DFT results

Formula, Space group, Theory, Computed band gap Eg [eV]
C₆H₂B₂Cl₂Se₄, "P1̄, no. 2", SCAN0, 4.8